Calculated properties

Formula & Symmetry & System & Functional & Remark & Result & expt. \\
\hline
orthorhombic ordered Ga$_{0.4}$Al$_{0.6}$N & Imm2, orthorhombic & - & DFT-PBEsol & - & low-frequency dielectric constant 9.1 & - \\
monoclinic WSrBa$_{2}$O$_{6}$(010) & C2/m, monoclinic & 12.0 Å thick film & r²SCAN+D3(BJ)-ATM & - & surface energy σ 1.05 J/m² & - \\
rhombohedral PtBa$_{2}$(11$\bar{2}$0) & R$\bar{3}$m, rhombohedral & 13.5 Å thick film & r²SCAN+SOC & - & surface energy σ 0.53 J/m² & - \\
tetragonal TaYGe & I4/mmm, tetragonal & Hf-on-Ta substitution, 1 out of 10 & optB88-vdW & - & electronic density of states near the Fermi level (within about 0.4 eV) 0.902 states/eV per atom & - \\
Sc3CuAl2 & P4/mmm & (101) surface, 12.3 Å film & DFT-PBEsol & - & electronic density of states near the Fermi level (within about 0.2 eV) 0.692 states/eV per atom & - \\
rhombohedral ordered Sn$_{0.6}$Ge$_{0.1}$Si$_{0.3}$ & R3m, rhombohedral & neutral Sn vacancy (site 1 of 6), vs. pure elements, 30 atoms/cell & DFT-PBEsol & doubtful: it relaxed to a cell whose proportions differ from the given one's by over 8% & E$_{form}$ 2.55 eV & - \\
Ag8Sb & I4/mmm & (100) surface, 17.4 Å film & DFT-HSE06 & - & electronic density of states near the Fermi level (within about 0.2 eV) 0.273 states/eV per atom & - \\
Ta4C2SbAs & P-6m2 & - & DFT-HSE06 & - & electronic density of states near the Fermi level (within about 0.4 eV) 0.307 states/eV per atom & - \\
monoclinic Gd$_{2}$SiO$_{5}$ & P2$_{1}$/c, monoclinic & As-on-Si substitution, 1 out of 4 & HISS & - & calculated largest gap near E$_{F}$ 2.808 eV; calculated E$_{LUMO}$ − E$_{HOMO}$ 2.788 eV; total spin magnetic moment of the cell 57 μ_B; largest single-site spin moment (m$_{max}$) 6.952 μ_B & undoped Gd2SiO5 (monoclinic, P21/c): band gap 5.95 eV (single crystal) \\
tetragonal TaGaO$_{4}$ & I4$_{1}$md, tetragonal & W-on-Ta substitution, 1 out of 8 & SOGGA11 & - & total spin magnetic moment of the cell 0.995 μ_B; largest single-site spin moment (m$_{max}$) 0.619 μ_B & - \\
monoclinic Ir$_{3}$Se$_{2}$Te$_{4}$(110) & C2/m, monoclinic & 3.9 Å thick film & DFT (LDA) & doubtful: it includes the strain energy of another functional's geometry & surface energy σ 1.15 J/m² & - \\
tetragonal SnIn$_{2}$Ag$_{2}$(101) & P4/mbm, tetragonal & 9.1 Å thick film & DFT-r2SCAN & - & surface energy σ 0.40 J/m² & - \\